{"compound": "Hf₂ZrC₂", "space_group": "R3̄m, #166", "method": "r²SCAN", "percent expansion of the a axis for 1% volume expansion": 0.30, "percentage lattice strain Δc/c at 1% volume dilatation": 0.40}